First-principles data

At the PET-MAD-S 1.6 (machine-learned potential) level, Ti2Nb3N5 (C2/m, monoclinic) (+1% uniaxial deformation along [100]) shows an energy relative to the unstrained structure of 0.719 meV atom⁻¹ and a uniaxial stress (+ tensile, − compressive) of 2.283 GPa. At the GGA-PBEsol level, Ba2HfZrO6 (P4/mmm, tetragonal) (-1.5% uniaxial deformation along [110]) shows an a-axis length of 4.144 Å, a unit-cell parameter c of 8.351 Å, a density of 7.415 g/cm^3, an avg. NN distance r_NN of 2.238 Å, a shortest bond length from Ba to its first coordination sphere of 2.900 Å and a maximum first-shell bond length around barium of 2.961 Å.